Calculated properties

Task: estimate the PET-OMat-S (machine-learned potential) result for Sr₂MgIn₂ (space group P4/mbm).
Answer: heat of formation -0.31 eV/atom

Q: What does PBEsol give for TaNbSnO6 (space group C2)?
A: The heat of formation is -2.51 eV/atom.

Task: estimate the MACE-MPA-0 (machine-learned potential) result for Sr5CaO6 (space group C2/m).
Answer: heat of formation -2.88 eV/atom

Q: What does HSE06 give for BaAg3Sb2 (space group C2/m) (remark: doubtful: it includes the strain energy of another functional's geometry)?
A: The heat of formation is -0.48 eV/atom.

Task: estimate the r2SCAN+rVV10 result for CoO8Cl2 (space group R-3).
Answer: heat of formation -0.20 eV/atom

Task: estimate the vdW-DF-C09 result for Ba2PoMnO6 (space group Fm-3m) (remark: not the ground state; doubtful: it includes the strain energy of another functional's geometry).
Answer: heat of formation -2.31 eV/atom

Q: What does PBEsol give for Pb₄Sn₄S₂Te₃Se₃ (space group P2/m)?
A: The heat of formation is -0.41 eV/atom.

Q: What does PET-OMAD-S (machine-learned potential) give for TiWMo₂Se₄Te₄ (space group Cm) (remark: doubtful: it includes the strain energy of another functional's geometry)?
A: The heat of formation is -0.49 eV/atom.

Q: What does LDA give for Ni₂SnSb (space group Pbcm) (remark: doubtful: it includes the strain energy of another functional's geometry)?
A: The heat of formation is -0.34 eV/atom.

Task: estimate the rVV10 result for a freestanding sheet of MgPt₃O₈ (space group R3̄m) (1 layer).
Answer: heat of formation -0.84 eV/atom

Q: What does BLYP give for Mn2Al5Ga (space group Cmmm) (remark: doubtful: it includes the strain energy of another functional's geometry)?
A: The heat of formation is -0.13 eV/atom.

Q: What does r2SCAN+rVV10 give for Rh₂CoRu₅Ni₄ (space group Cm) (remark: doubtful: it includes the strain energy of another functional's geometry)?
A: The heat of formation is 0.15 eV/atom.

Q: What does rVV10 give for TaSnS4 (space group C2/m)?
A: The heat of formation is -0.80 eV/atom.

Task: estimate the r2SCAN result for Fr3KBr4 (space group Cmmm).
Answer: heat of formation -2.03 eV/atom

Q: What does PET-OMat-S (machine-learned potential) give for Cd₃Zn₃Te₄Se₂ (space group Cm)?
A: The heat of formation is -0.50 eV/atom.

Task: estimate the PET-OMat-S+D3(BJ) (machine-learned potential) result for Bi2Sb4S3Te6 (space group Cm).
Answer: heat of formation -0.22 eV/atom

Task: estimate the PBEsol result for NaAg₃ZrSeS₃ (space group R3m).
Answer: heat of formation -0.75 eV/atom

Task: estimate the vdW-DF-cx result for MoIr₂Co (space group I4/mmm) (remark: doubtful: it includes the strain energy of another functional's geometry).
Answer: heat of formation -0.20 eV/atom

Q: What does LDA give for Fe5Si (space group P-3m1) (remark: doubtful: it includes the strain energy of another functional's geometry)?
A: The heat of formation is -0.26 eV/atom.

Q: What does r2SCAN+rVV10 give for LiLa2ReO6 (space group P21/c) (remark: doubtful: it includes the strain energy of another functional's geometry)?
A: The heat of formation is -2.91 eV/atom.

Task: estimate the r2SCAN result for La₂Pd₆Ga (space group C2/m).
Answer: heat of formation -0.85 eV/atom

Task: estimate the optB88-vdW result for Au4Ag3In2 (space group C2/m) (remark: doubtful: it includes the strain energy of another functional's geometry).
Answer: heat of formation -0.10 eV/atom

Task: estimate the r2SCAN result for SrCoSeO₆ (space group P312).
Answer: heat of formation -1.49 eV/atom

Task: estimate the PBEsol result for Y₄Au₄SiGe₃ (space group Cm).
Answer: heat of formation -0.91 eV/atom

Q: What does r2SCAN give for LuLi2Ag3 (space group P-3m1)?
A: The heat of formation is -0.16 eV/atom.

Q: What does PBEsol give for Hf₃GeCN (space group P3̄m1)?
A: The heat of formation is -1.19 eV/atom.

Q: What does MS0 give for VSnS₂Se₂ (space group P2/m) (remark: doubtful: it includes the strain energy of another functional's geometry)?
A: The heat of formation is -0.51 eV/atom.

Q: What does r2SCAN+D3(BJ) give for a freestanding sheet of CaPS₃ (space group R3̄) (1 layer)?
A: The heat of formation is -1.22 eV/atom.

Q: What does PBEsol give for FeMn₂Pd₂Ni₃ (space group P2/m) (remark: not the ground state)?
A: The heat of formation is 0.03 eV/atom.

Task: estimate the r2SCAN result for RbLi₂AsCl₆ (space group R3̄).
Answer: heat of formation -1.59 eV/atom

Task: estimate the rev-vdW-DF2 result for Ti₃FeRu₅Si₃ (space group Imm2).
Answer: heat of formation -0.82 eV/atom

Task: estimate the r2SCAN+D4 result for CsRb₃Br₄F₄ (space group Amm2).
Answer: heat of formation -2.05 eV/atom